DFT results

freestanding (101)-oriented Hf₀.₅Zr₀.₅O₂ thin film 8 cation layers thick, cut from the ferroelectric orthorhombic Pca2_1 phase, polar axis along c, alternating Hf and Zr planes, 4 H₂O adsorbed per 37 Å² surface cell on each side
functional: LDA on r2SCAN+rVV10 geometries
remark: not checked against measurements; includes the effect of the field from its faces' net charge; it may have no barrier to the lower form; only metastable
surface excess energy per unit area relative to the parent crystal and gaseous H₂O at 0 K, averaged over both sides: -0.832 J/m²
relative energy (references: bulk monoclinic P21/c and free H₂O, 0 K): -195.6 meV per cation

the gas-phase dissociative electron attachment e⁻ + GeMe(SiH3) → Ge(SiH3)⁻ + CH3
functional: CCSD(T)//ωB97X-D3(BJ)
remark: not checked against measurements
reaction threshold energy from thermochemistry at 0 K: 0.99 eV

rutile TiO2 with 1 Zn for Ti and 1 O vacancy in 12 formula units, lowest arrangement found, stress-free, space group Pm, the ideal rutile cell's axes a ≤ b
functional: r2SCAN+rVV10
remark: not checked against measurements; undoped rutile TiO2 comes out much too soft; includes local shifts around the defects
average Ti polar off-centering along a: 0.004 Å
mean Ti polar displacement ⟨ub⟩: 0.004 Å
mean Ti polar displacement ⟨uc⟩: 0.059 Å

In₂O₃ in the amorphous phase, O atom (bonded to 3 In; 2.92 Å from the defect) at an O vacancy holding one H (charge +1; as H on metal; the missing O was bonded to 4 In; nearest metals In at 2.0 Å, In at 2.5 Å, In at 2.6 Å, In at 3.0 Å and In at 3.7 Å)
functional: r²SCAN
remark: such values missed their lab check; a learned potential made the glass
NQCC C_Q for ¹⁷O: 5.67 MHz
electric field gradient asymmetry parameter: 0.40